Simulation summary

| compound | space group | functional | width of hyperbolic range [eV] | mean interband ε2 from 800 to 2500 nm |
|---|---|---|---|---|
| Ag4ZrSc5 | P4/mmm | r²SCAN | 0.00 | 30 |